First-principles data

[r2SCAN+DMFT at 600 K with a fixed double counting] MnCo in Pm-3m: thermoelectric power factor S²σ of the paramagnetic phase at 600 K from DMFT = 3.6 μW/(cm K²), paramagnetic DMFT electronic thermal conductivity at 600 K = 13.7 W/(m K)
[r2SCAN+DMFT at 600 K with a fixed double counting] Ga₆Pt₅Dy₃ in Immm, no. 71, double counting: fixed, bands: r2scan, kelvin: 600 (remark: with mostly assumed scattering): thermoelectric power factor S²σ of the paramagnetic phase at 600 K from DMFT = 0.0 μW/(cm K²), paramagnetic DMFT electronic thermal conductivity at 600 K = 38.2 W/(m K)
[r2SCAN+DMFT at 600 K with a fixed double counting] Ni₇Mn in Fm-3m, no. 225 (remark: sensitive to the assumed scattering): thermoelectric power factor S²σ of the paramagnetic phase at 600 K from DMFT = 7.7 μW/(cm K²)